Simulation summary

BiZnZr (I4/mmm, tetragonal) by PET-OMat-S (machine-learned potential) -> enthalpy of formation -0.24 eV atom⁻¹
GaZnTaSi (I-4m2, tetragonal) by HISS -> bulk elastic modulus 156 GPa